Computed values

Sc$_{2}$TiNi$_{9}$ (P4/mmm), neutral boron interstitial (B$_{i}$), relative to the pure elements, supercell of 48 atoms | MACE-MPA-0 (machine-learned potential) | defect formation energy: -1.25 eV